Simulation summary

r2SCAN+rVV10 gives Pnma LaScO3(100) on Pm-3m NiAl(110) (remark: an idealized interface; this method failed its lab check) an inverse interfacial capacitance density including ionic relaxation of 0.8 m²/F and an added EOT (electronic + ionic response) of 0.3 Å.